Simulation summary

[r2SCAN+rVV10] single Au adatom on a monolayer of Au adopting the in-plane lattice of Ru(0001) (remark: this method missed its lab check on metal adatoms; the added element's arrangement is assumed): E_b of the adatom relative to the free atom (negative = bound) = -2.735 eV
[scalar-relativistic r2SCAN] an isolated pair of neutral Nb and W atoms, lowest electronic state found, the interaction energy over the bare nuclei's repulsion (remark: not checked against measurements; lacks spin-orbit coupling, which matters here): Coulomb screening function at an internuclear distance of 1.1 Å = 0.00322, Coulomb screening function at an internuclear distance of 1.2 Å = 0.00207, Coulomb screening function at an internuclear distance of 1.3 Å = 0.00129, Coulomb screening function at an internuclear distance of 1.4 Å = 0.000748, Coulomb screening function at an internuclear distance of 1.5 Å = 0.000386, Coulomb screening function at an internuclear distance of 1.6 Å = 0.000151